Calculated properties

Crystal	Case	Functional	Remark	Binding energy E<sub>b</sub> of the oxygen 1s level with respect to the vacuum level of the surface without adsorbates (calibrated to one measured line) [eV]	O 1s relative binding energy (substrate line set to zero) [eV]
SiO<sub>2</sub>(101) (α-cristobalite, single SiOH: 4.9 nm⁻²)	O atom (in a molecule with no bond to the surface; bonded to H and C; donating an H bond to O) of intact adsorbed acetic acid, coverage 0.61 per nm²	PBEsol ΔSCF on r2SCAN+rVV10 geometries	its lab check passed, but had no case like this	539.64	1.70